Computed values

amorphous SiO2 film surface with an areal OH density of 4.1/nm², reaction C5H13O2Si* + H* → C3H8 + C2H6O2Si* at a full inhibitor layer of trimethoxy(propyl)silane (bound by Si(nPr)(OMe)3 + H* → SiC5H13O2* + CH4O; 2.8 per nm²), 1.45 nm² supercell by r2SCAN+rVV10 (remark: one patch of a glass that a learned potential made; the slab has a lower form) => H–C separation at the saddle point for the bond that forms 1.31 Å, dTS(Si–C) of the bond cleaved in the reaction 2.15 Å, dTS(O–H) of the bond cleaved in the reaction 1.30 Å, lower bound on the imaginary frequency of the transition state 954 1/cm, zero-point energy change from the reactant state to the transition state -0.12 eV
a-In-Ga-O (cation ratio In:Ga = 3:1), O atom (bonded to 1 In and 2 Ga; 3.52 Å from the defect) at interstitial H (charge -1; as a hydroxyl; nearest metals Ga at 2.5 Å, Ga at 2.5 Å, In at 2.5 Å, In at 2.6 Å and In at 2.7 Å) by HSE06 on r2SCAN geometries (remark: such values missed their lab check; a learned potential made the glass; metals trap two of the electrons, and in HSE06 such forms are almost never as stable as charge +1) => C_Q (e²qQ/h) of ¹⁷O 4.85 MHz
C2H5(ads) → CH3(ads) + CH2(ads) on Ir(111) by rev-vdW-DF2 (remark: this method missed its lab check) => activation barrier relative to the adsorbed reactant 1.40 eV
wurtzite AlN [P63mc], Ni on Al's site, neutral, 3 unpaired electrons, 1e20 defects/cm³ by r2SCAN + T-matrix and Boltzmann transport (remark: this method missed its lab check; leaves out scattering by the defect's spin or reorientation) => lattice thermal conductivity perpendicular to the c axis at 300 K 187 W/(m·K), lattice contribution to the thermal conductivity in the c direction at 300 K 181 W/(m·K)
Si0.5Ge0.5(100)-(2×1) with its dimer atoms each bearing one F, etch step F2(g) → F (on a further Ge and a further Si) + F (on the site's own Si), with the surface's Ge-Si parted (the first reaction of F2 near the Si-Ge dimer bond of (*Ge)2(*GeF)SiF), initial first coordination shell of one Ge: F at 1.74 Å and Si at 2.40, 2.41, 2.46 Å, in-plane cell area 1.22 nm² by HSE06-D3(BJ)//r2SCAN+rVV10 (remark: r2SCAN+rVV10 missed its lab check on barriers; another bond may react more easily; one random arrangement of the alloy; the saddle may be that of another motion) => activation energy Ea, referenced to the adsorbed state -0.02 eV, transition-state energy relative to the separated reactants -0.02 eV, backward reaction barrier 6.59 eV, largest cumulative energy rise between any state and a later one on the reaction pathway 0.00 eV
F/Cu(111) at a coverage of 1.5 atoms/nm², recoil ejection of Cu from the surface, kick along the outward normal to the Cu atom, which has 9 Cu-Cu and 1 Cu-F bonds to the surface and lies 1.40 Å below the highest atom, 0.66 nm² cell at 0 K, one trajectory after a recoil of 5.706 eV by r2SCAN molecular dynamics (remark: may be off, as the trajectory didn't conserve energy well) => restoring force on the copper atom at t = 13.99 fs 1.74 eV/Å, restoring force on the copper atom at t = 25.69 fs 1.51 eV/Å, restoring force on the copper atom at t = 40.74 fs 1.30 eV/Å, restoring force on the copper atom at t = 57.29 fs 1.62 eV/Å, restoring force on the copper atom at t = 76.2 fs 1.55 eV/Å, restoring force on the copper atom at t = 95.81 fs 1.12 eV/Å
acetic acid adsorbed on bare Ru(0001), coverage 0.99 per nm², intact by vdW-DF2 => shortest O_ads–Ru_surf bond distance 2.26 Å
bare TiN(100) versus amorphous SiO2 with 4.1 OH per nm², initial uptake of bis(ethylbenzene)molybdenum after the inhibitor (dimethylamino)trimethylsilane (100 Pa; a full layer wherever it stays), precursor at 10 Pa by transition-state theory on optB88-vdW//r2SCAN+rVV10 (no better than guessing on published processes) (remark: r2SCAN+rVV10 missed its lab check on sticking probabilities; first steps on ideal surfaces, not a film's selectivity; one patch of a glass that a learned potential made; the limits are for a further step that takes 1 s or no time; the slab has a lower form; this approach missed its lab check on selectivity; uptake on SiO2 is rough; uptake on TiN(100) may be too high) => lower limit of the base-10 logarithm of the rate of uptake on TiN(100) relative to that on SiO2 at 150 °C 33.8, lower limit of the base-10 logarithm of the rate of uptake on TiN(100) relative to that on SiO2 at 250 °C 27.3, upper end of the estimated range of log10 of the TiN(100)-to-SiO2 uptake rate ratio at 150 °C 46.2, upper end of the estimated range of log10 of the TiN(100)-to-SiO2 uptake rate ratio at 250 °C 37.1
3-layer stack of GaS in AbbA BccB CbbC stacking, stacking sequence read from the bottom up, capital letters denote anions by LDA (remark: not checked against measurements) => separation of the closest atomic planes of layers 1 and 2 (numbered bottom to top) 3.009 Å, separation of the closest atomic planes of layers 2 and 3 (numbered bottom to top) 3.054 Å
gas-phase reaction CH3CH(CH3)CH(CH3)CH3 → CH3CH(CH3)CHCH3 + CH3 by RPBE//PBE0-D3(BJ) (remark: not checked against measurements) => reaction enthalpy at 298 K 306.9 kJ mol⁻¹
a-InGaZnO4 obtained at a quenching rate of 270 K ps⁻¹, O atom (bonded to 2 In and 1 Ga; 3.38 Å from the defect) at an O vacancy holding one H (charge +1; as H on metal; the missing O was bonded to 1 In and 3 Zn; nearest metals Zn at 1.9 Å, Zn at 2.3 Å, In at 2.6 Å, Zn at 2.9 Å and Ga at 3.2 Å) by HSE06 on r2SCAN geometries (remark: such values missed their lab check; a learned potential made the glass; includes a lasting rearrangement of the glass) => C_Q (e²qQ/h) of ¹⁷O 2.48 MHz
gaseous Ru(O2CH)2, name: bis(formato)ruthenium by ωB97M-V//ωB97X-D3(BJ) => Ru 4d contribution to the hole orbital after ionisation without geometry relaxation 91 %, C 2p contribution to the hole orbital after ionisation without geometry relaxation 6 %, √⟨r²⟩ of the orbital emptied upon vertical ionization 1.2 Å
O_i defect in amorphous In-Ga-Zn oxide, cation ratio In:Ga:Zn = 1:2:1, at a site where it rests at charge 0 as a peroxide ion, with O bonded to Ga at 1.89 Å, Zn at 2.09 Å, and O bonded to Zn at 2.03 Å, In at 2.16 Å, Fermi level at the conduction band minimum, against ½O2 by DD-PBE0 (remark: a learned potential made the glass; not checked against measurements, and a related check on crystals missed; one site in one model) => energy required to form the defect in charge state 0 0.83 eV, energy required to form the defect in charge state -2 -2.31 eV
Si, substitutional Y (YSi) by DD-RSH-CAM => shortest Y–Si bond length, q = +1 2.70 Å, off-centre displacement of the Y atom at charge +1 1.06 Å, shortest Y–Si bond length, q = 0 2.70 Å, off-centre displacement of the Y atom at charge 0 1.05 Å, shortest Y–Si bond length, q = -1 2.72 Å, off-centre displacement of the Y atom at charge -1 1.04 Å
C in place of one Ta atom 3.3 Å below the N-terminated ε-TaN(10-11) surface, C relaxes off the site by BEEF-vdW on rescaled rev-vdW-DF2 geometries (remark: the same calculation in rev-vdW-DF2 missed its lab check on pure metals) => energy cost of replacing one tantalum atom by carbon, relative to gaseous CH4 less 2 H2 and to solid tantalum 6.41 eV
Ga-doped rutile TiO2 with 2 Ga replacing Ti and 1 O vacancy per 8 formula units, most stable structure found, P1 symmetry, monodomain (101) film epitaxially constrained to SnO2, axes referred to ideal rutile, evaluated at fixed strain and 0 K by PBEsol (remark: the same calculation in r2SCAN+rVV10 missed its lab check; for one orientation of the dopants; the cell is polar, so this may be a frozen ferroelectric's response; undoped rutile TiO2 comes out much too soft) => min. principal dielectric constant (static) 38.5, intermediate principal value of the static permittivity tensor 52.1, maximum static dielectric eigenvalue ε_max 88.4
trivalent Si center back-bonded to two Si atoms and one O atom near the Si(001)/SiO2 interface, 1.2 Å into the Si from interface 1, total charge 0, reaction: Si• + HF → Si-F + H by LC-ωPBE (remark: one path at one site in one model; the released atom ends up bonded, not free; not checked against measurements) => EIS − E(DB⁰) − E(HF, gas) -0.19 eV, saddle-point energy relative to the neutral dangling bond and HF at infinite separation 0.95 eV, energy of the final state with respect to the neutral dangling bond plus free HF -1.19 eV, asymptotic reaction energy (separated reactants to separated products) -0.40 eV
Si46N32C26H28 model of a-SiCN:H at 21 at% H, one HCl molecule, at the minimum-energy site of one simulation cell, centre 2.45 Å from the closest atom of the guest-free glass, closest contact H···N = 1.73 Å by r2SCAN+rVV10 (remark: not checked against measurements; the glass is a bond-switching model; bonds of the glass change; for the intact gas, which may also react with the glass; counted from a lower form of the glass) => incorporation energy E_inc (free-gas reference, negative means bound) -0.58 eV, zero-point energy correction to the solution energy 0.04 eV
zinc-blende GaSb [F-43m], Si on Sb's site, charge -1, no free-carrier scattering, 1e20 defects/cm³ by r2SCAN + T-matrix and Boltzmann transport (remark: this method missed its lab check on dopants that give free carriers; the defect's scattering is probably a little low) => average inverse relaxation time for phonon-defect scattering at 0.5 THz (force-constant change ΔK only) 0.0023 ns⁻¹, average inverse relaxation time for phonon-defect scattering at 1 THz (force-constant change ΔK only) 0.090 ns⁻¹, average inverse relaxation time for phonon-defect scattering at 1.5 THz (force-constant change ΔK only) 2.8 ns⁻¹, average inverse relaxation time for phonon-defect scattering at 2 THz (force-constant change ΔK only) 9.8 ns⁻¹, average inverse relaxation time for phonon-defect scattering at 3 THz (force-constant change ΔK only) 0.36 ns⁻¹
an isolated pair of neutral O and Ir atoms, lowest electronic state found, the interaction energy over the bare nuclei's repulsion by scalar-relativistic r2SCAN (remark: not checked against measurements) => screening function of the repulsive pair potential at 0.2 Å 0.217, screening function of the repulsive pair potential at 0.25 Å 0.167, screening function of the repulsive pair potential at 0.3 Å 0.130, screening function of the repulsive pair potential at 0.35 Å 0.101, screening function of the repulsive pair potential at 0.4 Å 0.0796, screening function of the repulsive pair potential at 0.45 Å 0.0638
HfCp2Cl2 adsorbed on hydroxylated anatase TiO2(001), with 4.7 terminal OH per nm², molecular adsorption, coverage 0.78 nm⁻² by r2SCAN+rVV10 (remark: not checked against measurements; the real surface's reconstruction is left out) => electronic adsorption energy ΔE_ads, exothermic negative -0.96 eV
MoH(CO)2 adsorbate on Mo(110) by r2SCAN+rVV10//rev-vdW-DF2 (remark: the same calculation in rev-vdW-DF2 missed its lab check) => ΔE_form (ref. Mo(s), CH4(g), H2O(g), H2(g)) 1.43 eV
the gas-phase dissociative electron attachment e⁻ + ZnEt(NHMe) → Zn(NHMe)⁻ + C2H5 by PBE0-D3(BJ)//ωB97X-D3(BJ) (remark: not checked against measurements) => thermochemical threshold Eth(0 K) 1.66 eV
[WO3(O2)]²⁻(aq), roughly trigonal bipyramidal, singlet, ligand bound by 2 O; ligand, in any protonation state: peroxide by B3LYP-D4/C-PCM with no outer waters => highest harmonic frequency 915 1/cm
(111)-oriented polar orthorhombic Hf0.5Zr0.5O2 (space group Pca2_1) between short-circuited (0001)-oriented ruthenium electrodes, 6 cation planes thick, ordered alloy, hcp Ru strained to fit the film, abrupt single-domain model, polarization counted from cubic fluorite, with 1/2 N added for each outermost cation at its top interface, polarized away from the top interface, at the interface that the polarization points away from by r2SCAN+rVV10 (remark: not checked against measurements) => Hf(film)–Ru(electrode) contacts per unit interface area 13.3 per nm², min. contact length (film Hf to electrode Ru) 3.07 Å, mean contact distance d(Hf_film–Ru_electrode) 3.49 Å, Zr(film)–Ru(electrode) contacts per unit interface area 13.3 per nm², min. contact length (film Zr to electrode Ru) 3.30 Å, mean contact distance d(Zr_film–Ru_electrode) 3.56 Å
bare W(110), reaction HfCl4 → HfCl3* + Cl* at a full inhibitor layer of ethanethiol (bound by EtSH → C2H5S* + ½ H2; 6.1 per nm²), 1.48 nm² cell, gas at 10 Pa by transition-state theory on r2SCAN+rVV10 (remark: not checked against measurements; an unconfirmed saddle; other bonds change too; the inhibitors move aside, over an unknown barrier; with estimated vibrations) => lg(rf / s⁻¹) per site, reverse reaction excluded, T = 250 °C 4.1
clean (100)-oriented TiN surface, SiH2I2 adsorbed, A = 1.16 nm², P = 10 Pa by transition-state theory on rev-vdW-DF2//r2SCAN+rVV10 (remark: not checked against measurements) => log10 of the equilibrium fractional coverage of the molecular (non-dissociated) precursor state at 250 °C, ignoring its reactions 0.0
the gas-phase reaction GeH3(OEt) → GeH3 + OEt by ωB97M-V//PBE0-D3(BJ) (remark: not checked against measurements) => ΔH_diss(298 K) of the bond 354.6 kJ mol⁻¹, reaction free energy at 298 K and 1 bar 303 kJ mol⁻¹, reaction free energy at 500 K and 1 bar 267 kJ mol⁻¹, reaction free energy at 700 K and 1 bar 230 kJ mol⁻¹
tetragonal TiBaO3 [P4mm], Rh substituting for Ti (RhTi) by r2SCAN (remark: the perfect host is probably unstable at 0 K) => shortest Rh–O bond length, q = -1 2.06 Å, off-centre displacement of the Rh atom at charge -1 0.12 Å, shortest Rh–O bond length, q = -2 2.07 Å, off-centre displacement of the Rh atom at charge -2 0.12 Å
gas-phase ion-pair formation e⁻ + GeMeEt → GeMe⁺ + C2H5⁻ + e⁻ by CCSD(T)//ωB97X-D3(BJ) (remark: not checked against measurements) => thermochemical threshold Eth(0 K) 9.83 eV
gaseous YH(NHMe), name: hydrido(methylamido)yttrium by ωB97M-V//ωB97X-D3(BJ) (remark: not checked against measurements) => IP_ad 5.58 eV
the reaction cyclo[CH(SiH3)CHCHCHCH]* → (Cp)* + SiH3* on Ni-terminated δ-Ni2Si(100) (axes b < a < c) by rev-vdW-DF2 (remark: not checked against measurements) => reaction energy for separately adsorbed reactants and products -0.29 eV